We ran LDA on ZnHfN2 [I41/amd] and found that its polycrystalline longitudinal elastic wave velocity vl is 6.048 km/s, its polycrystalline shear wave velocity is 3.315 km/s and its elastic Debye temperature θD is 498.4 K.

We ran AM05 on AgAu4Ni [P4/mmm, no. 123] and found that its calculated energy band gap is 0.00 eV.

We ran vdW-DF2 on Al4ZnP4S [R3m, no. 160] (remark: doubtful) and found that its me* is 0.39 m_e.

We ran SOGGA on AlCa3O [Pm-3m, no. 221] (+1% uniaxial strain along [110], other dimensions held) and found that its calculated energy band gap is 0.00 eV.

When BiScSb2Se2Te4 [Pm, no. 6] (+0.5% biaxial strain in the (010) plane) is calculated with HSE06+D3(BJ), the calculated energy band gap is 1.02 eV.

We ran LDA on V2CAsP [P2/m, no. 10] and found that its formation energy from the elements is -0.48 eV/atom.

When 2H-WSe2 is calculated with PBEsol on HSE06 bands with spin–orbit coupling, the μh (300 K, perpendicular to the strained plane) is 326.2 cm2/V·s. Experiment gives it a hole mobility of 80 cm²/(V s).

We ran HSE03 on HfZrCr2Mo2 [Imm2] and found that its DOS within ~0.4 eV of EF is 0.542 states/eV per atom, its G_VRH is 63.33 GPa, its Hill Young's modulus EH is 172.1 GPa, its highest Gamma-point phonon wavenumber of the calculated cell is 332.9 cm-1, its Poisson's ratio (Voigt–Reuss–Hill average) is 0.359 and its polycrystalline longitudinal elastic wave velocity vl is 5.474 km/s.